Simulation summary

* B4 ZnO, native oxygen interstitial (Oᵢ), charge +1, spin 1/2, about C1 symmetry, nucleus: Zn with 4 O at 1.91 to 2.07 Å, 2.07 Å from the atom with the most spin: PBEsol on HSE06 geometries (remark: the isotropic part lacks core polarization) isotropic ⁶⁷Zn hyperfine coupling a -6.49 MHz, axial ⁶⁷Zn hyperfine coupling b (A∥ = a + 2b) 2.66 MHz